CH3/Mo(111), 1.2 nm² cell; rev-vdW-DF2 (remark: at best metastable in rev-vdW-DF2); mean adsorption energy per adsorbate (negative if bound) (11.6 per nm²) -1.87 eV
chd (1,3-cyclohexadiene) adsorbed on Ru(10-15), 1.69 nm² cell, chd: 1,3-cyclohexadiene; r2SCAN+rVV10//rev-vdW-DF2 (remark: not checked against measurements; a forced packing, past saturation); mean adsorption energy per adsorbate (negative if bound) (3.5 per nm²) -2.04 eV